Calculated properties

Compound; Symmetry; System; Method; Remark; Result
BeZn4S3Te2; R3m; Ag substituting for Zn (site 3 of 4), 6.25% Ag; HSE06 hybrid DFT; doubtful; computed widest gap near the Fermi level 1.079 eV
CdHg4S2Se3; Imm2, no. 44; neutral Cd on the Hg site (Cd_Hg) (site 2 of 4), 30-atom supercell, referenced to the pure elements; r2SCAN meta-GGA; -; formation energy -1.2 eV
In5P2As2Sb; Cm, no. 8; neutral In-site vacancy (V_In) (next to 2 As and 2 P), 30-atom supercell, referenced to the pure elements; r2SCAN+SOC; doubtful: it includes the strain energy of another functional's geometry; formation energy 4.0 eV
LaPtPdIn; P63mc, no. 186; -; PET-OMAD-S (machine-learned potential); without LO-TO splitting; highest zone-center phonon 158 cm⁻¹
Ti3Ta3C4Si2; P-3m1, no. 164; neutral Si-site vacancy (V_Si), 48-atom supercell, referenced to the pure elements; DFT (PBEsol); -; formation energy 2.2 eV
WNi3; I4/mmm, no. 139; (100) surface, 5.3 Å thick; MEAM (force field); -; surface energy 2.1 J/m²
InGa3Te2Se2; Cm, no. 8; 2D slab, 2-layer slab; rev-vdW-DF2; doubtful; ionization energy 5.5 eV
Au3Ge2; P-1; (010) surface, 5.3 Å film; DFT (PBEsol); -; work function 4.5 eV
chalcopyrite ZnSnAs2; I-42d, no. 122; Sc substitutional on Zn (Sc_Zn), site fraction 1/8; DFT-LDA; doubtful: it includes the strain energy of another functional's geometry; substitution energy -0.3 eV
Rb2CdCl2Br2; I4/mmm; (001) surface, 8.4 Å film; DFT-LDA; -; ionization energy 6.0 eV
LaIrSn3; -; (100) film, about 10 Å thick (on the ordered crystal's own axes), with Ge for the outermost Sn; BLYP; -; density of states within about 0.2 eV of the Fermi level 0.541 states/eV per atom
Nb2CSTe; P3m1, no. 156; -; SevenNet-l3i5+D3(BJ) (machine-learned potential); -; formation energy -0.7 eV per atom